DFT results

crystal & symmetry & system & method & remark & result \\
\hline
BiFO$_{3}$S & P2$_{1}$/m & - & DFT (PBEsol) & - & m$_{e}$* 0.69 m_e \\
HgIrLa$_{2}$Rh$_{2}$ & C2/m & - & PET-MAD-S 1.6 (machine-learned potential) & - & average volume per atom 20.2 Å^3/atom \\
CuInSnTe$_{4}$ & I-4 & - & HSE06 hybrid DFT & - & average volume per atom 33.2 Å^3/atom \\
high-temperature hexagonal Al$_{2}$BaO$_{4}$ & - & arsenic substituting for oxygen (As$_{O}$) (5-fold site), 3.12% As substitution & r2SCAN meta-GGA & - & total magnetic moment per cell 1 μB; maximum site-projected spin moment 0.438 μB \\
(110)-oriented Mg$_{2}$RhZr surface & P4mm & 9.2 Å thick film & r2SCAN meta-GGA & - & average nearest-neighbor distance 2.749 angstrom; film thickness t from the outermost nuclear positions 6.997 angstrom; shortest interatomic distance 2.530 angstrom \\
RhAl2 & Fm-3m & - & r2SCAN meta-GGA & - & lattice parameter a 5.826 angstrom; crystal density 5.269 g/cm3; average nearest-neighbor distance 2.523 angstrom; avg. distance from Rh to its 8 NNs 2.523 angstrom \\
(010)-oriented HfP$_{6}$Y$_{5}$ surface & C2/m & 5.9 Å thick film & DFT-LDA & - & electron work function 3.61 eV \\
CoCrMn$_{2}$ & P4/mmm & - & r2SCAN meta-GGA & doubtful: it includes the strain energy of another functional's geometry & enthalpy of formation -0.10 eV per atom \\
(100)-oriented GeIr surface & Pnma & 11.1 Å thick film & SOGGA & - & electron work function 4.78 eV \\
Ba2Pd2SeS3 & Pm & - & r2SCAN meta-GGA & - & θ$_{D}$ from elastic constants 204.8 K \\
CrCu$_{2}$S$_{8}$Ti$_{3}$ & R-3m & nitrogen substituting for sulfur (N$_{S}$) (next to 1 Cu and 3 Ti), 1-in-16 replacement & r2SCAN meta-GGA & not the ground state & ΔE$_{sub}$ 0.83 eV \\
LaMg$_{9}$Y$_{2}$ & C2/m & neutral magnesium antisite on the yttrium site (Mg$_{Y}$), simulation box of 36 atoms & HSE06 hybrid DFT & - & density of electronic states g(E) within roughly 0.4 eV on either side of the Fermi level 0.619 states/eV per atom \\